DFT results

When Y₂Sc₃Ni₃ [P3̄m1, #164] is calculated with r2SCAN, the magnetic moment per atom is 0.00 Bohr magnetons per atom.
When Li₄Ba₄BeB₂₉ [P4mm, #99] is calculated with r2SCAN (remark: the magnetic order is undecided), the magnetic moment per atom is 0.02 Bohr magnetons per atom.
We ran r2SCAN on CaCoCrVSe₆ [P312, #149] and found that its magnetic moment per atom is 0.40 Bohr magnetons per atom.
When SnVF₄ [Pna2₁, #33] is calculated with r²SCAN+U+rVV10 (remark: the magnetic order is undecided), the magnetic moment per atom is 0.50 Bohr magnetons per atom.
When ferric oxide [Pc, #7] is calculated with r²SCAN+U, the magnetic moment per atom is 0.50 Bohr magnetons per atom. In the lab, Fe2O3 (γ) shows a saturation moment per atom of 0.46 μB.
When MnRhBi₃ [Cmmm, #65] is calculated with r²SCAN+rVV10, the magnetic moment per atom is 0.00 Bohr magnetons per atom.
We ran r²SCAN+rVV10 on MgSb₂S₄ [Cmc2₁, #36] and found that its magnetic moment per atom is 0.00 Bohr magnetons per atom.
We ran r2SCAN on magnesium silicon phosphide [P4₁2₁2, #92] and found that its magnetic moment per atom is 0.00 Bohr magnetons per atom.
We ran r²SCAN+rVV10 on Cu2HfRuS5 [R3m] (remark: the magnetic order is undecided) and found that its magnetic moment per atom is 0.02 Bohr magnetons per atom.
We ran PBE0 on Li₂AgF₆ [P4₂/mnm, #136] and found that its magnetic moment per atom is 0.00 Bohr magnetons per atom.
When Be3ScN3 [P63/mmc] is calculated with r2SCAN, the magnetic moment per atom is 0.00 Bohr magnetons per atom.
We ran r²SCAN+rVV10 on CoBrF [Pmn21] and found that its magnetic moment per atom is 0.00 Bohr magnetons per atom.
We ran r²SCAN+rVV10 on LaBi₂ScO₆ [P1, #1] and found that its magnetic moment per atom is 0.00 Bohr magnetons per atom.
When Y₂ZrGeSe₆ [C2/m, #12] is calculated with r²SCAN+rVV10, the magnetic moment per atom is 0.00 Bohr magnetons per atom.
When CoSbO₂(PO₄) [P1̄, #2] is calculated with r²SCAN+U+rVV10, the magnetic moment per atom is 0.00 Bohr magnetons per atom.
We ran r2SCAN on AgZn₅C₃ [P3, #143] and found that its magnetic moment per atom is 0.00 Bohr magnetons per atom.
When ordered Ta₀.₅Nb₀.₅SiN₃ [Pbcn, #60] is calculated with r2SCAN, the magnetic moment per atom is 0.00 Bohr magnetons per atom.
We ran r2SCAN on Ca5Fe6O14 [Cm] and found that its magnetic moment per atom is 0.00 Bohr magnetons per atom.
When LiPaUO6 [C2/c] is calculated with r2SCAN, the magnetic moment per atom is 0.00 Bohr magnetons per atom.
We ran optB86b-vdW on NaBiO₂ [Fdd2, #43] and found that its magnetic moment per atom is 0.00 Bohr magnetons per atom.
We ran r2SCAN on FeGa₂Sn [P4₂/mnm, #136] and found that its magnetic moment per atom is 0.25 Bohr magnetons per atom.
When tin disulfide [P6₃/mmc, #194] is calculated with r²SCAN+rVV10, the magnetic moment per atom is 0.00 Bohr magnetons per atom.
We ran r2SCAN on HfFeRh₂ [I4/mmm, #139] and found that its magnetic moment per atom is 0.99 Bohr magnetons per atom.
We ran r2SCAN on SrCaAgF₅ [Cmcm, #63] and found that its magnetic moment per atom is 0.00 Bohr magnetons per atom.